compound  space group  system  theory  remark  E_form [eV]
Ti2V2W3  R-3m  neutral V-on-W antisite (8-fold site), 28-atom cell, from the pure elements  PET-OMat-S (machine-learned potential)  -  0.25
Cs4AsI  R-3m  V_Cs^{0} (next to 1 As), 24-atom cell, from the pure elements  r2SCAN+rVV10  -  1.19
Mg14CuAl  P-6m2  V_Mg^{0} (next to 2 Cu and 10 Mg), 48-atom cell, from the pure elements  r2SCAN  doubtful  0.80
Li2FeAlO4  Pmn21  V_Li^{0}, 32-atom cell, from the pure elements  WC  doubtful: it includes the strain energy of another functional's geometry  4.54
Hf3Zr2Se6Te4  P3m1  Se_Te^{0} (site 1 of 4), 45-atom cell, from the pure elements  SevenNet-0 (machine-learned potential)  doubtful: it includes the strain energy of another functional's geometry  -0.79
HfZr2Ti3N6  P2/m  neutral Ti vacancy (site 2 of 2), 24-atom cell, from the pure elements  HSE06  doubtful: it includes the strain energy of another functional's geometry  2.02
Sc3In5  Cmmm  V_In^{0} (site 1 of 3), 32-atom cell, Sc-rich  PET-OMat-S (machine-learned potential)  -  0.30
FeCo2PtNi4  Pmmm  V_Ni^{0} (next to 4 Co, 4 Fe and 4 Ni), 32-atom cell, from the pure elements  optB86b-vdW  doubtful: it includes the strain energy of another functional's geometry  2.12
Ca2CuN2  I4/mmm  N_Cu^{0}, 25-atom cell, from the pure elements  MACE-MPA-0 (machine-learned potential)  -  -1.75
MoIr7  Fm-3m  V_Ir^{0} (next to 10 Ir and 2 Mo), 32-atom cell, Ir-rich  optB88-vdW  doubtful: it includes the strain energy of another functional's geometry  2.32
ordered CdS0.5Te0.5  P3m1  V_Te^{0} (site 2 of 3), 36-atom cell, from the pure elements  LDA  doubtful: it includes the strain energy of another functional's geometry  2.54
Nb2Si3C5  P3m1  neutral C vacancy (site 2 of 5), 40-atom cell, from the pure elements  PET-MAD-S 1.6 (machine-learned potential)  -  2.30
MgSc2Au  P4/mmm  V_Sc^{0}, 32-atom cell, from the pure elements  PET-OMat-S (machine-learned potential)  -  1.38
ZrNi5As  P4/mmm  V_As^{0}, 28-atom cell, from the pure elements  optB86b-vdW  doubtful: it includes the strain energy of another functional's geometry  1.94
SrCaPt  F-43m  V_Pt^{0}, 48-atom cell, from the pure elements  r2SCAN+rVV10  -  2.54
TiRh2Si  I4/mmm  V_Si^{0}, 32-atom cell, from the pure elements  PBEsol  -  2.37
orthorhombic Sr2Si  Pnma  neutral H interstitial, 24-atom cell, Sr-rich  r2SCAN  -  0.34
Co2AlSi  Fm-3m  Co_Al^{0}, 32-atom cell, from the pure elements  PBEsol  -  1.30
WMo5C3  Cm  V_W^{0}, 36-atom cell, from the pure elements  PBEsol  -  2.60
Ga4Al2P3As3  Pm  neutral P-on-As antisite (site 2 of 3), 24-atom cell, from the pure elements  SevenNet-0+D3(BJ) (machine-learned potential)  -  -0.24
SrI2-type europium(II) iodide  -  V_Eu^{0}, 24-atom cell, I-rich  PET-OMat-S+D3(BJ) (machine-learned potential)  -  -2.13
ScCu4Al  F-43m  Cu_Sc^{0}, 24-atom cell, from the pure elements  PBEsol  -  1.98
Zr4NiSi4  C2/m  V_Zr^{0} (next to 3 Ni, 6 Si and 5 Zr), 27-atom cell, from the pure elements  PBEsol  -  4.19
MgCd2Zn2Se5  R3m  V_Se^{0} (next to 1 Cd and 3 Mg), 40-atom cell, from the pure elements  PBEsol+D3(BJ)  doubtful: it includes the strain energy of another functional's geometry  3.62
Co5Ni2Ge4  P3m1  Co_Ni^{0} (14-fold site), 33-atom cell, from the pure elements  PBEsol  -  0.30
Cd3HgSe3Te  P3m1  V_Cd^{0} (site 2 of 3), 32-atom cell, from the pure elements  HSE06  doubtful: it includes the strain energy of another functional's geometry  3.72
La2Ir3NiP4  P-4m2  neutral La vacancy, 40-atom cell, from the pure elements  PBEsol  -  5.12
HfZr5N3  Cmmm  V_Zr^{0} (site 2 of 4), 36-atom cell, from the pure elements  r2SCAN  -  4.10
Y2Pt5Cu5  Pmmm  H_i^{0}, 24-atom cell, from the pure elements  r2SCAN+rVV10  doubtful: it includes the strain energy of another functional's geometry  0.22
CaIn2PbBr6  R3  V_Br^{0} (site 1 of 2), 30-atom cell, from the pure elements  PET-OMat-S (machine-learned potential)  -  2.93
NbTi2Si3C6  P3m1  V_Si^{0} (site 2 of 3), 48-atom cell, from the pure elements  HSE06  doubtful: it includes the strain energy of another functional's geometry  4.55
IrRhCuSi  F-43m  neutral Rh-on-Si antisite, 32-atom cell, from the pure elements  PBEsol  -  2.84